Computed values

## m-Hf0.5Zr0.5O2 (001) slab in vacuum (P21/c, 6 cation layers), Hf and Zr in alternate planes, at -3% biaxial strain, bare
one-shot HSE06 on r²SCAN+rVV10 orbitals and geometries results
remark: not checked against measurements
surface energy (mean of both faces, relative to the equally strained crystal): 1.39 J m-2
energy difference ΔE relative to the undeformed monoclinic (P21/c) bulk crystal: 442.3 meV per cation
relative energy of the identically strained bulk counterpart (unstrained monoclinic P21/c bulk taken as zero): 79.4 meV per cation

## free-standing (110) slab of polar orthorhombic (Pca21) HfO2 with 5 cation layers, polar axis c, bare
PBEsol on r²SCAN+rVV10 geometries results
remark: not checked against measurements
surface energy (mean of both faces): 1.80 J m-2
ΔE_tot w.r.t. the bulk P21/c phase: 879.0 meV per cation
parent-crystal ΔE vs. bulk monoclinic (P21/c): 60.0 meV per cation
vacuum-level difference ΔE_vac between the two sides (absolute value): 0.11 eV